With r²SCAN+rVV10, we obtain for orthorhombic BeCd3Te4 in Pmn21 a calculated band gap of 1.7 eV.
Calculations on tetragonal BiHf2 in P4/nmm with r2SCAN yield a calculated band gap of 0.0 eV.
Calculations on trigonal ScGeSe in P-3m1 with HSE06+D3 yield a calculated band gap of 0.0 eV.
Calculations on orthorhombic OsIrSbTeS2 in Pca21 with HSE06 yield a calculated band gap of 1.1 eV.
Calculations on hexagonal AuPdSi in P-62m with r²SCAN+rVV10 yield a calculated band gap of 0.0 eV.
With r²SCAN+U, we obtain for cubic SnNi16Si7O32 in P-43m a calculated band gap of 3.2 eV.
Calculations on monoclinic Cu4SrBaTe4 in P21/m with HSE06 with spin-orbit coupling yield a calculated band gap of 1.3 eV.
With HSE06, we obtain for orthorhombic Ho2SrTe4 in Pnma (remark: 4f levels left out) a calculated band gap of 1.4 eV.
Calculations on monoclinic ZnHg8Te9 in C2 with HSE06 yield a calculated band gap of 1.0 eV.
Calculations on Cs2CuP in Cmcm with HSE06 yield a calculated band gap of 1.6 eV.
With HSE06, we obtain for monoclinic Li2H4TeO6 in C2/m a calculated band gap of 5.2 eV.
Calculations on orthorhombic GaIr2 in Pmm2 (treated as non-magnetic) with r2SCAN yield a calculated band gap of 0.0 eV.
Calculations on CaNbO3 in P-1 with r2SCAN yield a calculated band gap of 1.0 eV.
Calculations on Sr15GeO16 in R3m with HSE06 yield a calculated band gap of 3.3 eV.
Calculations on orthorhombic WBaS4 in Pnma with HSE06 yield a calculated band gap of 2.2 eV.
Calculations on Hf2N2Po in C2/c (start: r²SCAN) with GW (G0W0 from r²SCAN) yield a calculated band gap of 1.7 eV.
With HSE06, we obtain for trigonal SnLaAsO in P-3m1 a calculated band gap of 0.6 eV.
Calculations on MgPdPtPb in Cmcm with PBEsol yield a calculated band gap of 0.0 eV.
With HSE06, we obtain for monoclinic Sc16GdBa14KO40 in Pm a calculated band gap of 4.1 eV.
With HSE06, we obtain for trigonal C17H23 in P-3 a calculated band gap of 3.3 eV.
Calculations on triclinic Cs2As6Te in P-1 with r²SCAN+rVV10 yield a calculated band gap of 1.3 eV.
Calculations on tetragonal WAg4S5 in I-4 with HSE06 yield a calculated band gap of 1.1 eV.
With BEEF-vdW, we obtain for Mn2FeV3O8 in R3m a calculated band gap of 0.0 eV.
Calculations on Ti4Fe3Hg2 in I4/mmm with r2SCAN yield a calculated band gap of 0.0 eV.
With HSE06, we obtain for orthorhombic LiP3H2 in Pna21 a calculated band gap of 2.8 eV.
Calculations on monoclinic PaSr2N3 in C2/m with r²SCANh yield a calculated band gap of 2.3 eV.
Calculations on Mg4(CN2)N2 in Pnma with HSE06 yield a calculated band gap of 3.3 eV.
With r2SCAN, we obtain for Co4NbTe4 in I4/m a calculated band gap of 0.0 eV.
With r2SCAN, we obtain for tetragonal Be2Lu2SiO7 in P-421m a calculated band gap of 5.6 eV.
With HSEsol, we obtain for monoclinic In14CuSr8SbSe16S16 in Pm a calculated band gap of 1.2 eV.
Calculations on monoclinic NbTi8Al15O40 in Pm (treated as non-magnetic) with HSE06 yield a calculated band gap of 1.4 eV.
Calculations on CsIr4Al3Ge in P4/nmm with r2SCAN yield a calculated band gap of 0.0 eV.